| Crystal | Symmetry | Case | Functional | EA [eV] |
|---|---|---|---|---|
| KRhF6 | R-3 | (11-20) surface, d_slab = 3.7 Å | r2SCAN | 7.65 |